DFT results

With WC, we obtain for CrNbN$_2$ (chromium niobium nitride) (P4/mmm) a D(E) averaged from about 0.4 eV below to about 0.4 eV above E$_F$ of 0.455 states/eV per atom, a degree of spin polarisation around E$_F$ of 0.71 % and a maximum local spin moment of 2.212 μ_B.
With DFT-PBEsol, we obtain for MgInAlO$_4$ (magnesium indium aluminum oxide) (Imma) (biaxially strained by -1.5% in the (001) plane) a calculated electronic band gap of 2.77 eV.
With DFT (LDA), we obtain for CdSnS$_2$ (cadmium tin sulfide) (P4mm) (remark: doubtful) a D(E) averaged from about 0.2 eV below to about 0.2 eV above E$_F$ of 0.152 states/eV per atom and an average v$_F$ of 3.852 10⁵ m/s.
With PET-OMat-S (machine-learned potential), we obtain for MgZnO2 (R-3m) a G$_{VRH}$ of 73.74 GPa, a modulus of elasticity (Hill average) of 190.6 GPa and an energy relative to the I$\bar{4}$2d phase of 29.83 meV/atom.
With DFT-PBE, we obtain for Pd1 Ru4 Si1 (P$\bar{6}$m2) a formation energy per atom of 0.18 eV/atom.
With DFT-r2SCAN, we obtain for a 2D sheet of Ga1 In1 Se1 Te1 (remark: doubtful) an electron affinity χ of 3.42 eV.
With DFT-PBEsol, we obtain for ordered Al₀.₅In₀.₅GaO₃ (Cm) a density ρ of 5.697 g/cm^3, a mean NN distance of 1.890 angstrom, a cell length a of 12.33 angstrom, a unit-cell parameter b of 3.075 angstrom, a c-axis lattice parameter of 5.984 angstrom and an angle β between the conventional lattice vectors a and c of 104.3 deg.
With DFT-HSE06, we obtain for Br1 Cl5 Cs6 (Cmmm) a calculated electronic band gap of 6.18 eV.